Task: estimate the HSE06 on r2SCAN geometries result for an O atom (bonded to 3 In at 2.12 to 2.38 Å) in low-density amorphous structure of InGaZnO4 at 4.75 grams per cubic centimetre (defect-free quenched configuration #3) (remark: such values missed their lab check; a learned potential made the glass).
Answer: ¹⁷O quadrupole coupling C_Q (eQV_zz/h) 5.99 MHz